First-principles data

Task: estimate the RPBE + harmonic transition-state theory on rescaled r²SCAN geometries and vibrations result for P migration by the interstitial mechanism in VSi2 [P6222] (on the way P takes a site of Si and pushes that atom out, in the fastest direction, along [001]) (remark: not checked against measurements; one saddle of the network is mostly a move of host atoms, with an assumed prefactor; a lower path may have been missed; most of the impurity would be trapped at vacancies, so a measured diffusivity would be lower).
Answer: log₁₀[D(100 °C)/(m² s⁻¹)] -22.6, log₁₀[D(400 °C)/(m² s⁻¹)] -15.1, log₁₀[D(800 °C)/(m² s⁻¹)] -11.8, activation energy for diffusion from the Arrhenius slope at 400 °C 1.23 eV and log10 of the diffusion pre-exponential factor D0 (m²/s) at 400 °C -6.0

Task: estimate the DFT (LDA) result for polar orthorhombic (Pca21) ZrO2 with Zn on 3.12% of the cation sites and compensating vacancies on 1.56% of the O sites ((001) thin film, in-plane biaxial strain 0%, one Zr31ZnO63 quasirandom supercell, homogeneous ferroelectric switching with the path passing through the tetragonal polymorph) (remark: the same calculation in r2SCAN+rVV10 missed its lab check; real films switch at far lower fields).
Answer: homogeneous-switching coercive field from the path's steepest slope, forward 7.8 MV/cm and intrinsic switching field from the maximum slope of the energy path, backward 6.5 MV/cm

Q: What does DFT (r2SCAN) give for an O atom (bonded to 1 In and 3 Zn; 2.81 Å from the defect) at an O vacancy (charge 0; the missing O was bonded to 2 In and 2 Zn; nearest metals In at 1.5 Å, Zn at 2.0 Å, In at 2.5 Å, Zn at 2.5 Å and Zn at 3.3 Å) in amorphous In-Zn oxide (In:Zn = 1:5) (remark: such values missed their lab check; a learned potential made the glass; includes a lasting rearrangement of the glass)?
A: The C_Q(¹⁷O) is 3.83 MHz and the quadrupole asymmetry parameter η is 0.29.

Task: estimate the transition-state theory on r²SCAN+rVV10 result for one NO molecule in non-crystalline TiSi2O6 (at one cell's bottleneck, in a ring of 3 Ti, 4 Si and 7 O atoms, centred 1.97 Å from the nearest atom of the undisturbed glass, closest contact N to O 2.40 Å) (remark: not checked against measurements; a learned potential made the glass; the search can miss sites where the gas takes an electron or reacts; uncertain by an order of magnitude or more; a real film may be far more permeable).
Answer: common logarithm of that cell's permeation coefficient in mol/(m s Pa) for a dilute gas at 200 °C -21.8, common logarithm of that cell's permeation coefficient in mol/(m s Pa) for a dilute gas at 400 °C -19.8 and common logarithm of that cell's permeation coefficient in mol/(m s Pa) for a dilute gas at 900 °C -17.8

Q: What does r²SCAN-D4/SMD//B3LYP-D4 give for Ge–Si bond cleavage in GeH2(SiH3)-SiH3 (a cluster model of SiGe) by HF2⁻ in aqueous solution (1 M etchant, +4 explicit H2O, direct reaction, no adduct formed) (remark: this method missed its lab check; the change with temperature is unreliable; ωB97M-V's barriers for Ge and SiGe are far above those from measured etch rates)?
A: The log10 of the reaction rate per bond in 1/s from the Eyring equation at 80 °C with 1 M etchant is -11.0.

Q: What does optB88-vdW on rev-vdW-DF2 geometries give for an ordered monolayer of the carboxylic acid C12H22O2 (R-COOH → RCOO* + H*, R = undec-10-enyl, H* on a surface anion) on bare monoclinic WO3(001) (3.69 molecules per nm², 2 per cell) (remark: not checked against measurements; protons moved, so the layer isn't quite the equation's product)?
A: The per-molecule reaction energy ΔEr (from the uncoated surface and gaseous reactant, ΔEr < 0 favorable) is -2.54 eV.

Q: What does harmonic transition-state theory on r²SCAN+rVV10//rev-vdW-DF2 give for the reaction chd* → cyclo[CH2CHCHCHCHCH]* + H* on Ru(0001) precovered with 1.3 dmpd per nm² (1.59 nm² cell, chd: 1,3-cyclohexadiene, dmpd: 2,4-dimethylpentadienyl) (remark: the same calculation in rev-vdW-DF2 missed its lab check on clean surfaces' barriers; may be too fast, as any rise to the separated fragments isn't counted)?
A: The base-10 logarithm of the forward reaction rate constant in s⁻¹ at 200 °C is 11.9, the base-10 logarithm of the forward reaction rate constant in s⁻¹ at 300 °C is 12.1 and the base-10 logarithm of the forward reaction rate constant in s⁻¹ at 400 °C is 12.2.

Q: What does rev-vdW-DF2 give for O3 on Cu(100)-c(2×2)-Cl (0.5 ML Cl in fourfold hollows) (coverage 0.99 per nm², reacted: split into O2 (unbound) and O (on Cu), 1 O-O bond opened) (remark: not checked against measurements; other products may be lower)?
A: The reactive adsorption energy E_ads vs. gas-phase adsorbate (more negative = stronger binding) is -1.41 eV.

Q: What does rev-vdW-DF2 give for the reaction Si2Cl6* → SiCl2SiCl3* + Cl* on Si-terminated TaSi2(10-12) precovered with 5.2 I per nm² (1.53 nm² cell) (remark: this method missed its lab check on clean surfaces' barriers; the saddle has no imaginary mode on a rigid slab)?
A: The forward activation barrier from the adsorbed reactant is 1.40 eV and the ETS relative to the gas-phase reactant is 0.82 eV.

Q: What does DFT (PBEsol) give for the band of the wag of CH2 bonded to C and Ru (the higher in wavenumber of 2 such; one mode per cell) at the reacting site after the step Ru(dmbd)(CO)3 → Ru(dmbd)(CO)2* + CO* (dmbd = 2,3-dimethylbutadiene) on bare Mo(110) (1.1 nm² cell) (remark: such values missed their lab check in r2SCAN+rVV10; the product may have lower forms)?
A: The harmonic vibrational frequency is 910 1/cm.

Q: What does HSE06 ΔSCF on r²SCAN+rVV10 geometries give for a surface Si atom (bonded to 3 Ge, and to C of the adsorbate; 0.4 Å below the adsorbate-free surface's top heavy atom) beside reacted ZnEt2 (split into C2H5Zn (on Ge) and C2H5 (on Si)) on bare Si0.5Ge0.5(100), with buckled dimers (p(2×2)) (coverage 0.82 per nm²) (remark: its lab check passed, but had no case like this; one random arrangement of the alloy; other products may be lower)?
A: The BE(Si 2p3/2) relative to E_vac of the surface prior to adsorption (single-line experimental calibration) is 104.31 eV and the XPS chemical shift of Si 2p3/2 from the substrate component is 0.08 eV.

Q: What does HSE06 on r²SCAN geometries give for zinc interstitial at the Ga-core Lomer edge dislocation in gallium(III) phosphide [F-43m] (Burgers vector 1/2⟨110⟩, line along ⟨110⟩, glide plane (001), core structure: 5/7 ring, one defect per 15.4 Å of line) (remark: not checked against measurements; the crystal between the cell's cores is strongly sheared)?
A: The ground-state charge of the core-segregated defect with EF at the middle of the band gap is 0.00 e, the ground-state charge of the defect in bulk material away from the dislocation, EF at the middle of the band gap is 2 e, the charge transition level ε(+2/0) at the dislocation core, relative to the bulk VBM is 1.06 eV and the bulk defect level (+2/0) above Ev is 1.26 eV.

Task: estimate the r²SCAN+rVV10 result for the band of the Si-O stretch of OH bonded to Si (mixed with the bend of OH bonded to Si; motion of the slab's own bonds; 5 modes per cell) at the reacting site before the step Zn-O-H* + HfCl4 → Zn-O-HfCl3* + HCl (earlier: ZnMe2 binds at O-H and loses Me as CH4, then H2O replaces the grafted group's Me with OH, releasing CH4) on α-cristobalite SiO2(101) slab bearing 4.9 single silanols (≡Si-OH) per square nanometer of surface (lateral cell size 1.6 nm²) (remark: such values missed their lab check in r2SCAN+rVV10).
Answer: ν̃_harm of the band's lowest-wavenumber component 891 1/cm, harmonic wavenumber of the highest mode in the band 983 1/cm, harmonic frequency (E ⊥ surface) 939 1/cm and band position (harmonic, electric vector parallel to the surface) 924 1/cm

Task: estimate the HSE06 on r²SCAN+rVV10 geometries result for wurtzite Al0.67Sc0.33N with 8.33% Ca and 8.33% Ti on the cation sublattice (fully relaxed, one Al24Sc16Ti4Ca4N48 SQS, uniform switching through the layered hexagonal (P6_3/mmc) structure) (remark: not checked against measurements).
Answer: polarization switching barrier 59.8 meV per formula unit

Q: What does ωB97M-V//ωB97X-D3(BJ) give for the reactant complex of the gas-phase protolysis Ir(acac)(cod) + HCOOH → Ir(HCOO)(cod) + Hacac (singlet; Hacac: acetylacetone (enol), acac: acetylacetonate, cod: 1,5-cyclooctadiene) (remark: not checked against measurements)?
A: The 298 K enthalpy referenced to the isolated reactants is -36.3 kJ mol⁻¹.

Q: What does rev-vdW-DF2 give for Zr(C2H5)Cl3_ads + H_ads → ZrCl3_ads + C2H6_ads on the Al-terminated D023-ZrAl3(110) surface (remark: the saddle is only one stage's, and another may be higher; DFT didn't follow the whole path)?
A: The zirconium-carbon distance in the activated complex (bond being broken) is 2.43 angstrom, the transition-state C–H distance for the bond being formed is 1.50 angstrom, the magnitude of the imaginary frequency at the transition state in the rigid-slab approximation is 923 1/cm, the q_ads(TS), net Bader charge is -1.39 e and the ZPE correction to the forward barrier is 0.00 eV.

Q: What does r²SCAN+rVV10 give for a 5-atom Re cluster on Al(111) (lowest heaped or upright form) (remark: the heaped form may be barely stable, or a saddle)?
A: The r_min(Re-Re) within the cluster is 2.35 angstrom, the nearest-neighbour distance to surface Al is 2.45 angstrom, the net spin magnetization of the cluster by Hirshfeld partitioning is 0.7 μB and the energy to detach the cluster from the support with its shape held frozen (positive if bound) is 13.09 eV.

Task: estimate the G0W0@ωB97X-D3(BJ)//ωB97X-D3(BJ) result for gaseous GeCl2(py) (name: dichloro(pyridine)germanium) (remark: not checked against measurements).
Answer: ionisation energy of occupied level 17, counted from the highest, degenerate levels grouped 21.7 eV, ionisation energy of occupied level 18, counted from the highest, degenerate levels grouped 23.3 eV, ionisation energy of occupied level 19, counted from the highest, degenerate levels grouped 24.0 eV, ionisation energy of occupied level 20, counted from the highest, degenerate levels grouped 25.4 eV, ionisation energy of occupied level 21, counted from the highest, degenerate levels grouped 26.4 eV and ionisation energy of occupied level 22, counted from the highest, degenerate levels grouped 30.5 eV

Q: What does ωB97X-D3(BJ) give for the reactant complex of the gas-phase abstraction V(N(CH3)2)4 + CH3 → V(CH3NCH2)(N(CH3)2)3 + CH4 (triplet)?
A: The ΔS(298 K, 1 bar) relative to separated reactants is -95.6 J/(mol K), the sum of Hirshfeld charges on the atoms of the first reactant is 0.01 e and the fragment spin population of reactant 1 is 1.02.

Task: estimate the rev-vdW-DF2 result for AlHCl2 on Al-terminated Ni2Al3(10-11) (remark: this method missed its lab check on binding energies).
Answer: harmonic-oscillator adsorption free energy at 10 Pa, 200 °C -1.10 eV, harmonic-oscillator adsorption free energy at 10 Pa, 300 °C -0.84 eV and harmonic-oscillator adsorption free energy at 10 Pa, 400 °C -0.59 eV

Task: estimate the DFT (r2SCAN) result for an O atom (bonded to 1 In and 3 Zn; 3.41 Å from the defect) at an O vacancy (charge +2; the missing O was bonded to 2 In and 2 Zn; nearest metals Zn at 2.2 Å, In at 2.5 Å, In at 2.6 Å, Zn at 2.7 Å and Zn at 3.1 Å) in amorphous In-Zn oxide (In:Zn = 1:2) (remark: such values missed their lab check; a learned potential made the glass).
Answer: C_Q(¹⁷O) -1.14 MHz and quadrupole asymmetry parameter η 0.78

Q: What does PBE0-D3(BJ)/SMD//B3LYP-D4 with 12 explicit outer waters give for the aqueous equilibrium [TeO(C2H4NO2)(OH)4]⁻ + C2H5NO2 ⇌ [TeO2(C2H4NO2)2(OH)]⁻ + 2 H2O (ligand, in any protonation state: glycinate) (remark: not checked against measurements, and ωB97M-V/SMD's mean absolute error on binding constants is 2.5 log units)?
A: The base-10 logarithm of the equilibrium constant at 25 °C is -5.4.

Q: What does r²SCAN on r²SCAN+rVV10 geometries give for a C atom (in C7H11HfN; bonded to H, 2 C and Hf; one of 5 alike) of the adsorbed product of the step O-H* + O-Hf(C5H5)(NMe2)2* → (O)2Hf(C5H5)(NMe2)* + HNMe2 (earlier: HfCp(NMe2)3 binds at O-H and loses NMe2 as HNMe2) on a-HfO2 (6.7 OH/nm²) (at a coverage of 0.84/nm²) (remark: one small patch, and a learned potential made the glass; the product may have lower forms)?
A: The Bader atomic charge q(C) in the electronic ground state is -0.24 e, the QTAIM charge of C in the presence of the core hole, including the hole's charge is -1.28 e, the screening electrons gained by the adsorbate with the core hole (Bader count, which overstates charge transfer) is 0.20 and the range of initial-state C 1s core-level shifts among like atoms (max − min) is 0.12 eV.

Task: estimate the PBEsol on HSE06 geometries result for germanium-site magnesium (Mg_{Ge}) in hexagonal germanium oxide (charge +1, spin 3/2, about C2 symmetry, nucleus: Mg with 4 O at 1.90 to 1.97 Å, part of the defect, 1.97 Å from the atom with the most spin) (remark: a lower, rearranged state exists; the ground state is unsure; the isotropic part lacks core polarization).
Answer: ²⁵Mg isotropic hyperfine coupling constant 3.71 MHz and ²⁵Mg axial hyperfine parameter b (A∥ = a + 2b) -0.04 MHz

Task: estimate the DFT (r2SCAN) result for interstitial F at the Si core of the 90° Shockley partial in SiC [F-43m] (Burgers vector 1/6⟨112⟩, line along ⟨110⟩, glide plane (111), core structure: glide set, with the double-period reconstruction, one defect per 12.3 Å of line) (remark: this method missed its lab check in Si).
Answer: dislocation binding energy of the defect with charge +1, positive if attractive 4.25 eV and dislocation binding energy of the defect with charge -1, positive if attractive 2.36 eV

Task: estimate the RPBE + harmonic transition-state theory on rescaled r²SCAN geometries and vibrations result for migration of the phosphorus interstitial in wolfram [Pm-3n] (remark: not checked against measurements; most of the impurity would be trapped at vacancies, so a measured diffusivity would be lower).
Answer: log₁₀[D(100 °C)/(m² s⁻¹)] -12.5, log₁₀[D(400 °C)/(m² s⁻¹)] -9.7, log₁₀[D(800 °C)/(m² s⁻¹)] -8.3, activation energy for diffusion from the Arrhenius slope at 400 °C 0.48 eV and log10 of the diffusion pre-exponential factor D0 (m²/s) at 400 °C -6.1

Q: What does rev-vdW-DF2 give for H2O2 adsorbate on the clean (111) surface of palladium (coverage 0.95 per nm², reacted: split into 2 × OH (on Pd), 1 O-O bond opened) (remark: the same calculation in r2SCAN+rVV10 missed its lab check; other products may be lower)?
A: The reactive adsorption energy E_ads vs. gas-phase adsorbate (more negative = stronger binding) is -2.50 eV.

Q: What does r²SCAN on r²SCAN+rVV10 geometries give for the reaction Si-O + HF → Si-F + H-O of one molecule with one Si-O bond in non-crystalline Na2Si2O5 (at one 1.57 Å bond chosen for a low-energy saddle point, where the Si under attack has 4 O neighbours and the leaving O has 1 Si and 3 Na, its other bonds lying at 94°, 99° and 127° to this one) (remark: barely checked against measurements; a learned potential made the glass; other bonds change too; probably about 0.2 eV too low, to judge by coupled cluster on molecules; the search is unsure in glasses with a metal; the attacked bond doesn't fully break; a higher saddle may lie on the way)?
A: The ΔE‡ (relative to the separated gas molecule and glass) is -0.62 eV.

Q: What does HISS give for H interstitial in amorphous In-Ga-Zn-O (In:Ga:Zn = 1:2:1) (171-atom supercell, sample 3) (remark: a learned potential made the glass; the activation energy is too high, to judge by measurements)?
A: The long-range Em from the lowest-energy site in the +1 charge state is 1.28 eV.

Q: What does r²SCAN on HSE06 geometries give for zirconium-site ruthenium (Ru_{Zr}) in monoclinic zirconium oxide [P2_1/c] (charge 0, spin 1, about C1 symmetry, nucleus: Ru with 6 O at 1.89 to 2.17 Å, part of the defect and with the most spin) (remark: not checked against measurements)?
A: The e²Qq/h for ¹⁰¹Ru is 171 MHz.

Task: estimate the r²SCAN+rVV10 result for HCOOH on GaN(0001) with 75% of top Ga sites capped by OH and 25% by H2O (molecular adsorption, coverage 0.95 nm⁻²) (remark: the slab has an unscreened polarization field; the surface is metastable, as it has a lower form).
Answer: adsorption-induced deformation energy of the surface 0.36 eV, adsorbate deformation energy 0.18 eV, E_int between the deformed adsorbate and surface -1.37 eV, ΔEc,nl on adsorption (nonlocal dispersion term) -0.16 eV, change in zero-point energy upon adsorption 0.03 eV and highest harmonic vibrational frequency of the adsorbate 3027 1/cm

Task: estimate the harmonic transition-state theory on r²SCAN+rVV10//rev-vdW-DF2 result for the reaction SiHCl3* → SiCl3* + H* on Si-terminated tetragonal MoSi2(112) precovered with 16.9 Si per nm² (1.24 nm² cell) (remark: the same calculation in rev-vdW-DF2 missed its lab check on clean surfaces' barriers; the layer has a lower arrangement that the search missed; the surface itself rearranges; counts from the reactant's rearranged layer; may be too fast, as any rise to the separated fragments isn't counted).
Answer: reactive sticking coefficient at 300 °C (log10) -3.7